- Li2TiN2 [P-3m1]: PBEsol static permittivity 102.3
- TiZrSr₂O₆ [C2/m], ε_biax = +0.8% in the (001) plane: r²SCAN+D3(BJ)-ATM static permittivity 80.3
- AlCaNaH₆ [F-43m], in the NaSrAlH₆ lattice: r2SCAN static permittivity 43.6
- AlCdCuTe₃ [Cm]: r2SCAN (remark: doubtful) static permittivity 10.8
- RbCN [Pmmn], in the KCN lattice: LDA static permittivity 3.8
- Al₃InP₄ [P3m1], sheared by +2.25% between the [0001] and [1-100] axes: r2SCAN static permittivity 10.1
- AcLuSe3 [Cmcm]: PBEsol (remark: doubtful) static permittivity 18.6
- SiSe2 [P3221]: r2SCAN static permittivity 9.4
- Mg₂BaP₂O₈ [P-3]: PBEsol static permittivity 8.5
- Ga₂AlP₂Sb [Cm], ε_biax = +2% in the (100) plane: r2SCAN (remark: doubtful) static permittivity 12.6
- Zn₃Be₂STe₄ [R3m]: PBEsol (remark: doubtful) static permittivity 12.2
- Ca₄S₃Se [P4/mmm], P = 1.5 GPa: r2SCAN static permittivity 10.6